DFT results

Fe2Cr3O12 (Pbcn), (011) surface
functional: r2SCAN+U+rVV10
surface energy: 0.59 J/m²

Ca₅Re₆O₂₄ (C2)
functional: DFT (r2SCAN)
energy of formation: -2.28 eV per atom

HfCo2Si2 (I4/mmm)
functional: DFT (r2SCAN)
root-mean-square Fermi velocity: 5.04 10⁵ m/s
plasma frequency along a: 3.78 eV
plasma frequency along b: 3.78 eV
plasma frequency along c: 5.68 eV

CaIn₂Te₂Se₂ (R3̄m)
functional: HSE06+D3
net moment: 0.00 μB per atom

PtAu7 (Fm-3m)
functional: DFT (r2SCAN)
energy of formation: 0.00 eV per atom

ThZrBi (I4/mmm), (112)-oriented surface
functional: r2SCAN+rVV10
surface energy: 1.35 J/m²

Li₆MgCd₃Sb₂O₁₂ (P2)
functional: DFT (r2SCAN)
density: 5.51 g/cm³
energy above competing phases: 32 meV/atom
cohesive energy: 4.12 eV/atom

K₅NbO₅ (C2/c), (010)-oriented surface
functional: DFT (r2SCAN)
remark: on (010), next to K and O
energy of H2's fragments side by side in r2SCAN: -1.13 eV

Sc₆TeO₁₂ (R3̄), Mg dopant on a Sc site
functional: r2SCAN, against HSE06's band edges
defect's acceptor level, above the valence-band top: 1.18 eV
defect's deepest level, from the nearer band edge: 1.18 eV

La₄O₄TeF₂ (I4/mmm)
functional: DFT (r2SCAN)
shear modulus: 43 GPa
Young's modulus: 111 GPa

Ba2VSe4 (P21/m)
functional: r2SCAN+rVV10
density: 5.06 g/cm³
energy above competing phases: 3 meV/atom
cohesive energy: 4.63 eV/atom

Hg₂GeTe₄ (I4̄), (101)-oriented surface
functional: r2SCAN+rVV10
remark: may be polar
surface energy: 0.41 J/m²

AcI₃ (P6₃/mmc), (101̄0)-oriented surface
functional: r2SCAN+rVV10
surface energy: 0.06 J/m²

Sc₄MgRu₆As₆ (Im3̄m), (211)-oriented surface
functional: DFT (r2SCAN)
surface energy: 1.45 J/m²

VNi₅ (P2/m), (001)-oriented surface
functional: DFT (r2SCAN)
work function: 4.79 eV

Hf₂Bi₂N (R3̄m), (0001)-oriented surface
functional: RPBE
adsorption energy of S by RPBE: 1.44 eV